With DFT (PBEsol), we obtain for a neutral ruthenium-on-iridium antisite (Ru_{Ir}) (next to 7 Al and 1 Ru) in Al₄Ir₂MoRu₂ in #156 (36-atom cell, μi = μi(pure element)) a ΔEf of 1.20 eV.

With SevenNet-0 (machine-learned potential), we obtain for a neutral Zn-on-Cd antisite in MgCdZnO3 in P21 (24-atom cell, from the pure elements) a ΔEf of -0.79 eV.

Calculations on the neutral oxygen vacancy (V_{O}) (site 2 of 2) in IrO₂ in #65 (+1% biaxial (110) strain, 24-atom supercell, O-rich conditions) with DFT (PBE) (remark: doubtful: it includes the strain energy of another functional's geometry) yield a ΔEf of 3.21 eV.

Calculations on the neutral sulfur self-interstitial (Sᵢ) in ordered SnS₁.₅Te₀.₅ in #46 (24-atom cell, μi = μi(pure element)) with LAK (remark: doubtful: it includes the strain energy of another functional's geometry) yield a ΔEf of 0.53 eV.

Calculations on a neutral cadmium-on-aluminum antisite (Cd_{Al}) in ordered Zn₀.₅Cd₀.₅Al₂O₄ in #216 (28-atom cell, μi = μi(pure element)) with revPBE (remark: doubtful: it includes the strain energy of another functional's geometry) yield a ΔEf of 7.49 eV.

With PET-MAD-S 1.6 (machine-learned potential), we obtain for the neutral titanium vacancy (V_{Ti}) (site 3 of 3) in C₂Hf₂N₃Ti₃ in #160 (40-atom cell, μi = μi(pure element)) a ΔEf of 6.48 eV.

With DFT (PBEsol), we obtain for a neutral Ga vacancy (next to 3 C and 1 O) in Ga2CO in P3m1 (36-atom cell, from the pure elements) a ΔEf of 4.91 eV.

With WC, we obtain for a neutral selenium-on-sulfur antisite (Se_{S}) in ordered HgS₀.₅Se₀.₅ in #156 (36-atom cell, μi = μi(pure element)) (remark: doubtful: it includes the strain energy of another functional's geometry) a ΔEf of -0.04 eV.

With PET-OMat-S (machine-learned potential), we obtain for the neutral cadmium vacancy (V_{Cd}) in stannite-type CdCu₂SnTe₄ (32-atom cell, μi = μi(pure element)) a ΔEf of 1.37 eV.

With DFT (r2SCAN), we obtain for neutral boron at an interstitial site (Bᵢ) in ordered Hf₀.₅Ti₀.₅MoSi₂ in #12 (32-atom cell, μi = μi(pure element)) a ΔEf of 0.55 eV.

With DFT (r2SCAN), we obtain for neutral nitrogen at an interstitial site (Nᵢ) in Cu₄KSe₃ in #123 (32-atom cell, μi = μi(pure element)) a ΔEf of 2.11 eV.

Calculations on the neutral germanium vacancy (V_{Ge}) in GeS in #160 (in the sulfur-rich limit, using a cell of 32 atoms) with RPBE (remark: doubtful: it includes the strain energy of another functional's geometry) yield a ΔEf of -0.31 eV.